First-principles data

cubic PbF2 (Fm-3m, No. 225)
functional: GGA-PBEsol
average electron effective mass: 0.68 mₑ

trigonal GaAlBP3 (P3m1, No. 156)
functional: WC
theoretical lowest direct band-gap energy E_dir: 1.066 eV